Within r2SCAN, AgAu₃Pd₆ (P2₁/m) is found to have a states at the Fermi level per eV per atom of its element (Pd 4d) of 1.13, a states at the Fermi level per eV per atom of its element (Ag 4d) of 0.076 and a states at the Fermi level per eV per atom of its element (Au 5d) of 0.19. Ga₂LaPt₂Sr (P-3m1) was studied in r2SCAN, where its plasma frequency equals 4.62 eV, its rms Fermi velocity equals 5.62 ×10⁵ m/s, its resistivity times mean free path equals 14.2 ×10⁻¹⁶ Ω m², its lowest plasma frequency equals 3.51 eV, its highest plasma frequency equals 5.08 eV and its resistivity times mean free path along best axis equals 12.6 ×10⁻¹⁶ Ω m². BaPdSnSi2 (I4mm) was studied in r2SCAN, where its mean Bader charge (Ba) equals 1.24 e, its mean Bader charge (Pd) equals -0.89 e, its mean Bader charge (Sn) equals -0.15 e and its mean Bader charge (Si) equals -0.10 e. Within r2SCAN+rVV10, KPbS₂Tl (C2/m) is found to have an electron mass (at 21° from c) of 1.4 m_e, an electron mass (at 2° from [101]) of 2.9 m_e and an electron mass (along b) of 3.3 m_e. Within r2SCAN, NbO₄Sb (P-1) is found to have a mean Bader basin volume (Nb) of 9.5 Å³, a mean Bader basin volume (Sb) of 18.1 Å³ and a mean Bader basin volume (O) of 14.0 Å³. Cr3Co5 (Cmmm) was studied in r2SCAN, where its magnetic moment equals 0.57 μB per atom. Within r2SCAN+rVV10, BiSc₂Te (Pbcm) is found to have an elastic constant (C11) of 103 GPa, an elastic constant (C12) of 39.1 GPa, an elastic constant (C13) of 50.8 GPa, an elastic constant (C22) of 102 GPa, an elastic constant (C23) of 51.4 GPa and an elastic constant (C33) of 119 GPa. Cl₄NaNi (P-1) was studied in r2SCAN+U+rVV10, where its magnetic moment equals 0.00 μB per atom.